| Crystal | Symmetry | System | Functional | Remark | ⁹¹Zr dipolar hyperfine term T (A∥ = a_iso + 2T) [MHz] |
|---|---|---|---|---|---|
| monoclinic ZrO2 | P21/c | F on O's site next to Si on Zr's site, charge 0, spin 1/2, on the O site with 4 Zr at a mean 2.21 Å, about C1 symmetry, nucleus: Zr with 7 O at 2.05 to 2.28 Å, 3.43 Å from the atom with the most spin | r²SCAN on HSE06 geometries | this charge is never the stable one; the isotropic part lacks core polarization; in a test radical the isotropic part was over 25% off the all-electron value | -1.09 |
| beta-Ga2O3 | C2/m | Fe on Ga's site next to Zr on Ga's site, charge +1, spin 5/2, on the Ga site with 6 O at a mean 2.00 Å and the Ga site with 6 O at a mean 2.00 Å, about C1 symmetry, nucleus: Zr with 6 O at 2.01 to 2.17 Å, part of the defect, 3.13 Å from the atom with the most spin | HSE06 | hardly checked against measurements for such a metal; the isotropic part lacks core polarization | -0.22 |